Computed values

At the DFT-PBEsol level, a neutral Ag vacancy (site 2 of 3) in Ag3Cu (P4/nmm) (32-atom cell, Cu-rich) shows an E_f of 1.01 eV.
At the PET-MAD-S 1.6 (machine-learned potential) level, the (11-20) surface of Hf2AsP (P63/mmc) (7.4 Å film) shows a surface energy per unit area of 1.83 J/m².
According to DFT-HSE06, a F dopant on a N site (site 1 of 2) in trigonal Ta2N (P-31m) (1 of 9 replaced) has a substitution energy E_sub of 3.29 eV.
According to DFT-r2SCAN, tetragonal Zr2Pt2AlBi (I-42d) has a ΔE_f of -1.04 eV atom⁻¹.
According to OFR2, a Sc dopant on a Ti site in gamma′-TiCo3 (1 of 8 replaced) has an electronic DOS in a window of about ±0.4 eV centered on the Fermi energy of 1.021 states/eV per atom, a spin polarization around the Fermi energy of -63.04 %, a net spin magnetisation per cell of 22.36 μ_B and a maximum local spin moment of 1.131 μ_B.
At the HISS level, a sheet of Ag2RuBr6 (R-3) (2 layers) shows an ionization energy of 7.47 eV.
At the r2SCAN+rVV10 level, the (10-10) surface of Zr3PtNi2Zn3 (P-62m) (18.0 Å film) shows a work function φ of 3.88 eV.
According to DFT-PBEsol, a (010) slab of monoclinic CrPd2Au6 (C2/m) (6.0 Å thick layer) (remark: not the ground state) has an electronic DOS in a window of about ±0.2 eV centered on the Fermi energy of 0.548 states/eV per atom and a maximum local spin moment of 3.807 μ_B.
According to HISS, a Pb dopant on a Ge site in rhombohedral GeSb2Te4 (R3m) (1 of 4 replaced) has a calculated widest band gap in the vicinity of the Fermi level of 0.368 eV and a calculated electronic gap between occupied and empty levels of 0.368 eV.
At the DFT-HSE06 level, monoclinic Fe2CoPtNi8 (P2/m) shows an electronic DOS in a window of about ±0.4 eV centered on the Fermi energy of 0.328 states/eV per atom, a spin polarization around the Fermi energy of -40.96 % and a maximum local spin moment of 3.394 μ_B.
According to DFT-r2SCAN, PdNiAu2Sn6 (P21/c) has a unit cell dimension a of 7.159 Å, a lattice parameter b of 6.487 Å, a c-axis lattice parameter of 11.79 Å, a calculated density of 9.621 g/cm3, a ⟨d_NN⟩ of 2.616 Å and a β (conventional cell) of 126.7 deg.
At the DFT-PBEsol level, monoclinic Sc2Se3 (P2_1/m) (remark: without LO-TO splitting) shows a highest-frequency Γ mode without LO–TO splitting of 308 cm-1.